Computed values

GeSi3 [No. 115], substitutional H impurity at the Ge site, an ordered alloy by DD-RSH-CAM => nearest-neighbor H-Si distance (charge state 0) 1.48 Å, magnitude of the H displacement from its lattice site for defect charge 0 1.03 Å, nearest-neighbor H-Si distance (charge state -1) 1.49 Å, magnitude of the H displacement from its lattice site for defect charge -1 1.05 Å
diamond cubic Si [Fd-3m], H on Si's site by DD-RSH-CAM => nearest-neighbor H-Si distance (charge state +1) 1.50 Å, magnitude of the H displacement from its lattice site for defect charge +1 0.94 Å, nearest-neighbor H-Si distance (charge state 0) 1.50 Å, magnitude of the H displacement from its lattice site for defect charge 0 0.96 Å, nearest-neighbor H-Si distance (charge state -1) 1.57 Å, magnitude of the H displacement from its lattice site for defect charge -1 1.05 Å